compound	space group	system	theory	result	observed
LaIn<sub>3</sub>	I4/mmm	-	DFT (r2SCAN)	V/N 27.8 Å3/atom	-
La<sub>2</sub>Sc<sub>4</sub>InGa<sub>5</sub>	I4/mmm	-	r2SCAN+SOC	D(E) averaged from about 0.4 eV below to about 0.4 eV above E<sub>F</sub> 0.544 states/eV per atom; alloy formation enthalpy from the P4/mmm parent compounds LaSc<sub>2</sub>In<sub>3</sub> and LaSc<sub>2</sub>Ga<sub>3</sub> 13.89 meV atom⁻¹	-
LaNiSb<sub>2</sub>	P4/nmm	(110) plane strained biaxially by -0.5%	hybrid DFT (HSE06)	V/N 24.2 Å3/atom	-
In<sub>2</sub>GaBi<sub>3</sub>	I-4m2	-	r2SCAN+SOC	calculated E<sub>gap</sub> 0.00 eV	-
PuCl<sub>3</sub> (plutonium trichloride)	P6<sub>3</sub>/m	(0001) plane strained biaxially by +4.5%	DFT-PBEsol	net magnetic moment μ 1.25 μB per atom	-
Ti2AlC	R-3m	-0.5% biaxial strain in the (11-20) plane	DFT-PBEsol	frequency of the lowest Γ-point optical mode (negative values denote imaginary frequencies) 180.7 1/cm	-
VNi	P4/nmm	-	HSE03	V/N 11.7 Å3/atom	-
Rb<sub>2</sub>TeO<sub>4</sub> (rubidium tellurate)	I4/mmm	-	r2SCAN+D3(BJ)	frequency of the lowest Γ-point optical mode (negative values denote imaginary frequencies) 100.5 1/cm; relative permittivity ε<sub>r</sub> (electronic contribution, averaged over directions) 3.424; long-wavelength index of refraction (isotropic average) 1.851; birefringence Δn (n<sub>e</sub> − n<sub>o</sub>) -0.136	-
Ti3Ir2Pd	P4/mmm	-	DFT-PBEsol	bulk modulus K 216 GPa	-
Hg7Sn	Fm-3m	-	DFT-PBEsol	heat of formation 0.00 eV atom⁻¹	-
Ga<sub>4</sub>NAs<sub>2</sub>Sb	I-42m	-	PET-OMat-S (machine-learned potential)	V/N 21.2 Å3/atom	-
Zr<sub>3</sub>Sc<sub>3</sub>Ru<sub>2</sub>Pt<sub>4</sub>	I4/mmm	-	MACE-MPA-0 (machine-learned potential)	heat of formation -0.95 eV atom⁻¹	-
Co<sub>3</sub>GeAl<sub>2</sub>	P4/mmm	-	r2SCAN-L	heat of formation -0.41 eV atom⁻¹	-
Mg<sub>2</sub>CuAlSe<sub>4</sub>	I-42m	(100) plane strained biaxially by +1.5%	PET-OMAD-S (machine-learned potential)	energy difference ΔE with respect to the unstrained lattice 1.854 meV atom⁻¹; direction-averaged in-plane stress σ<sub>ip</sub> (positive for tension) 0.821 GPa	-
SrCaLaTaO<sub>6</sub>	Cm	-	hybrid DFT (HSE06)	density ρ 6.146 g cm⁻³; ⟨d<sub>NN</sub>⟩ 2.116 angstrom; unit-cell parameter a 10.06 angstrom; b-axis lattice constant 5.949 angstrom; unit cell dimension c 5.892 angstrom; β (conventional cell) 123.6 degrees	-
CsKNaSb	P-3m1	ε_[11-20] = -3%, uniaxial	DFT (r2SCAN)	V/N 41.2 Å3/atom	-
ScAg2Ga	P4/mmm	on the lattice of ScPd2Ga	DFT-PBEsol	D(E) averaged from about 0.2 eV below to about 0.2 eV above E<sub>F</sub> 0.419 states/eV per atom; average Fermi velocity 5.547 10⁵ m/s; orientationally averaged unscreened plasma frequency 5.258 eV; ħω_p,ab 5.682 eV; Drude plasma energy ħω_p along the c axis 4.285 eV; ρ × λ (directional average) 12.19 10⁻¹⁶ Ω m²	-
ordered In<sub>1.5</sub>Ga<sub>0.5</sub>Te<sub>3</sub>	R3	-	hybrid DFT (HSE06)	D(E) averaged from about 0.2 eV below to about 0.2 eV above E<sub>F</sub> 0.104 states/eV per atom	-
Ge5Si3	P-43m	-	SOGGA	heat of formation 0.01 eV atom⁻¹	-
Be<sub>2</sub>ZnCdSe<sub>4</sub>	I-4	-	PET-OMAD-S (machine-learned potential)	heat of formation -0.69 eV atom⁻¹	-
Nb<sub>2</sub>W<sub>3</sub>C<sub>2</sub>N<sub>3</sub>	P-6m2	-	DFT-PBEsol	V/N 10.4 Å3/atom	-
cubic aluminum phosphide	-	-	DFT-PBEsol	static dielectric constant ε<sub>0</sub> 10.5	static permittivity 9.8 (zincblende, 298 K)
cubic cobalt monogermanide	-	-	MACE-MPA-0 (machine-learned potential)	frequency of the lowest Γ-point optical mode (negative values denote imaginary frequencies) 127.5 1/cm	-
ZnPb<sub>3</sub>S<sub>3</sub>Se	R3m	-	hybrid DFT (HSE06)	calculated lowest direct bandgap 0.911 eV	-